orthorhombic CsLuCdTe3 (Cmcm, No. 63)
functional: the Wannier-Mott model (on r²SCAN's masses and permittivity)
remark: by the Wannier-Mott model
binding energy Eb of the lowest singlet exciton (G₀W₀ bands): 0.088 eV